rev-vdW-DF2 run on reaction Mo(Cp)* → Mo* + (Cp)* on Mo(110) finished: Mo-C separation at the saddle point for the dissociating bond = 3.27 angstrom, ν‡ (magnitude of the imaginary frequency, fixed slab) = 83 cm⁻¹, q_Bader(ads) at the TS = -1.09 e, zero-point energy contribution to the forward activation barrier = 0.01 eV